First-principles data

* In₂V₂O₇ [Cm], start: HSE06: DFT (HSE06) HSE06 starting-point band gap for G0W0 2.23 eV